DFT results

crystal; symmetry; functional; remark; mean clamped-ion dielectric constant; static refractive index n(0) averaged over directions
GaAlBAs3; Imm2; GGA-PBEsol; doubtful; 12.22; 3.496